At the transition-state theory on rev-vdW-DF2//r2SCAN+rVV10 level, the reaction Mo(CO)6 → Mo(CO)5* + CO at a full inhibitor layer of (dimethylamino)trimethylsilane (bound by SiMe3(NMe2) + H* → SiC3H9* + C2H7N; 2.8 per nm²) on non-crystalline SiO₂ with 4.1 surface OH groups per square nanometer (A = 1.45 nm², P = 10 Pa) (remark: not checked against measurements; one patch of a glass that a learned potential made; the slab has a lower form; with estimated vibrations) shows a log10 of the net rate per site in s⁻¹, ignoring competing reactions (150 °C) of -22.8, a log10 of the net rate per site in s⁻¹, ignoring competing reactions (250 °C) of -18.5 and a log10 of the net rate per site in s⁻¹, ignoring competing reactions (350 °C) of -15.6.
According to HSE06 on r2SCAN geometries, an O atom (bonded to 1 In and 3 Zn at 2.04 to 2.12 Å) in a-InGaZnO₄ (low density, 4.75 g/cc) (defect-free, melt-quenched sample 4) (remark: such values missed their lab check; a learned potential made the glass) has a quadrupole coupling C_Q of ¹⁷O of 2.73 MHz.
According to LDA on r2SCAN+rVV10 geometries, a free-standing (100) film of 4 cation layers cut from polar orthorhombic (Pca21) HfO2 (polar axis c, with 2 H2O taken up on each face per 25 Å² cell) (remark: not checked against measurements) has an energy relative to the bulk monoclinic (P21/c) phase and free H2O at 0 K of -119.1 meV per cation and an energy of the crystal that it was cut from relative to the bulk monoclinic (P21/c) phase of 48.6 meV per cation.
According to r2SCAN+rVV10, the reaction HfCp(NMe2)3 → Hf(C5H5)(NMe2)2* + NMe2* (HfCp(NMe2)3 = (cyclopentadienyl)tris(dimethylamido)hafnium) at a full inhibitor layer of trimethoxy(propyl)silane (bound by Si(nPr)(OMe)3 → SiC6H15O3* + ½ H2; 1.9 per nm²) on bare Ru(0001) surface (supercell area of 1.57 nm²) (remark: the inhibitors move aside, over an unknown barrier) has a reacting Hf-N distance at the transition state of 3.09 Å and a reacting N-Ru distance at the transition state of 2.22 Å.
At the ωB97M-V//ωB97X-D3(BJ) level, the gas-phase dissociation GeH3(OMe)⁻ → GeH2(OMe) + H⁻ (remark: not checked against measurements; the ion is at best metastable) shows a dissociation energy at 0 K of 2.04 eV.
According to DFT-PBEsol, sigma-9 (221)[11̄0] symmetric tilt grain boundary in bcc Mo containing W (one segregated atom for every 0.89 nm² of boundary) (remark: the same calculation in r2SCAN missed its lab check) has a segregation energy from a substitutional site in bulk Mo (negative if bound) (most stable site) of 0.00 eV.